Simulation summary

1. rhombohedral Ti3Co2Zn3 (R-3m, #166): r²SCAN bulk modulus 129 GPa
2. monoclinic CdSe2O5 (C2/c, #15): HSE06 computed bandgap energy 4.52 eV